DFT results

DFT-PBEsol run on BCuSeTe in Cc, monoclinic finished: m_e* = 0.42 m₀
DFT (LDA) run on B2 LuZn finished: incompressibility = 83 GPa
PET-MAD-S 1.6 (machine-learned potential) run on Br4K2Te in I4/mmm, tetragonal finished: Hill shear modulus = 6.21 GPa, VRH Young's modulus = 15.88 GPa, elastic stiffness c11 = 28.58 GPa, elastic stiffness c12 = 7.37 GPa, elastic stiffness c13 = 4.47 GPa, elastic stiffness c33 = 20.09 GPa
TM run on RuTa2W in F-43m, cubic finished: average volume per atom = 16.1 Å^3/atom
evGW0@r²SCAN run on AgCuAl2Se4 in I-42m finished: calculated bandgap energy = 1.72 eV
SG4 run on Br4CaRa in C2/m, monoclinic finished: relative permittivity ε_r (electronic contribution, averaged over directions) = 3.432, n_∞ (orientational average) = 1.853
TASK run on AlInMgTe4 in I-4, tetragonal finished: m_e* = 0.46 m₀
rVV10 run on Hf2VS2Se4 in P3m1, on the lattice of Hf2ZrS2Se4 finished: calculated bandgap energy = 0.00 eV
DFT-HSE06 run on Co3GaMg2 in R-3m, rhombohedral, biaxially strained by -1% in the (0001) plane finished: calculated bandgap energy = 0.00 eV
rev-vdW-DF2 run on beryllium acetylide in P4_2/mnm, tetragonal finished: softest optical mode frequency at q = 0 (negative if unstable) = -425.3 cm-1
rigid-ion Morse (force field) run on O4SnTi in I-4m2, tetragonal finished: max. Γ phonon freq. (computed cell) = 886.9 cm-1, TiO2–SnO2 mixing energy (I41/amd endmembers as reference) = 12.22 meV per atom
DFT-HSE06 run on Al3CW8 in P422, tetragonal finished: calculated bandgap energy = 0.00 eV